With HSE06, as a correction to r2SCAN+rVV10, we obtain for a (10-2)-oriented surface of ScTa3O9 (space group No. 11) an ionisation energy calculated with HSE06 of 8.74 eV and a depth of the HSE06 conduction band edge below the vacuum level at the most stable surface of 3.80 eV.

With GGA-PBEsol, we obtain for the (110) surface of Y2MgGe2 (space group P4/mbm) a WF of 3.41 eV.

Calculations on the (121) surface of Gd3B2N4 (space group Immm) with r²SCAN yield a WF of 2.15 eV.

Calculations on a (010)-oriented surface of Ba2Pd3 (space group No. 64) with r²SCAN yield a surface energy σ of 0.59 J m-2.

Calculations on a (111)-oriented surface of La8OsV7O32 (space group No. 1) with r²SCAN yield a surface energy σ of 0.54 J m-2.

Calculations on CaAu4Cd2 (space group No. 139) with r²SCAN yield a formation energy from the elements of -0.49 eV per atom.

Calculations on CaMg(AsO4)F (space group No. 15) with r2SCANh yield a formation energy from the elements of -2.75 eV per atom.

Calculations on a (110)-oriented surface of defect stannite zinc gallium selenide with r2SCAN+rVV10 yield an E_vac − E_VBM of 5.86 eV.